{"compound": "Ga3AlN4", "space_group": "P-43m", "method": "r2SCAN meta-GGA", "average Bader charge of Ga [e]": 1.64, "average Bader charge of Al [e]": 2.48, "average Bader charge of N [e]": -1.85}
{"compound": "Li7MnN4", "space_group": "P42/nmc", "method": "r2SCAN meta-GGA", "N quadrupolar coupling magnitude [MHz]": 1.28, "highest NQR transition frequency for N [MHz]": 1.13}
{"compound": "AgZnGa", "space_group": "P3m1", "method": "r2SCAN meta-GGA", "nearest-neighbour bond length d(Zn–Ga) [Å]": 2.73, "nearest-neighbour bond length d(Ag–Zn) [Å]": 2.74}
{"compound": "FrK2Ag3Sb2", "space_group": "R-3m", "method": "r2SCAN+rVV10 shifted to the HSE06 gap", "refractive index at 589 nm (E ⊥ c)": 3.91, "nc(589 nm)": 3.94}
{"compound": "Cu2Ag2Au7", "space_group": "Imm2", "method": "r2SCAN meta-GGA", "per-atom electron population of the occupied Cu(3d) states": 9.8, "DOS-weighted average of E − EF over occupied Cu 3d states [eV]": -2.33, "per-atom electron population of the occupied Ag(4d) states": 9.9, "DOS-weighted average of E − EF over occupied Ag 4d states [eV]": -4.62, "per-atom electron population of the occupied Au(5d) states": 9.8, "DOS-weighted average of E − EF over occupied Au 5d states [eV]": -4.27}
{"compound": "Y7Rh2Te2", "space_group": "Imm2", "method": "r2SCAN meta-GGA", "optical reflectivity R at 450 nm [%]": 37, "optical reflectivity R at 550 nm [%]": 36, "optical reflectivity R at 633 nm [%]": 45, "optical reflectivity R at 650 nm [%]": 46}
{"compound": "LuNi4Cd", "space_group": "F-43m", "method": "r2SCAN meta-GGA", "plasma frequency [eV]": 3.82, "Fermi velocity vF (rms) [×10⁵ m/s]": 3.42, "electrical resistivity times electron MFP [×10⁻¹⁶ Ω m²]": 12.0}
{"compound": "Y6Sc2Mg", "space_group": "P42/mnm", "method": "r2SCAN meta-GGA", "DOS(EF) [per eV per atom]": 0.97}
{"compound": "Tl3Cu2MgF9", "space_group": "Pmm2", "method": "r2SCAN+U", "theoretical bandgap [eV]": 0.81}
{"compound": "NaIn2UI6", "space_group": "R3", "method": "r2SCAN+U", "theoretical bandgap [eV]": 2.30}
{"compound": "Ba3PbSn2O9", "space_group": "P-3m1", "method": "HSE06 hybrid DFT", "theoretical bandgap [eV]": 1.33}
{"compound": "TlFeSe2", "space_group": "C2/m", "method": "r2SCAN+rVV10", "electron mass 14° off the ab-plane normal [m_0]": 2.0, "me*[010] [m_0]": 2.1, "electron effective mass at 14° from the a axis [m_0]": 5.6}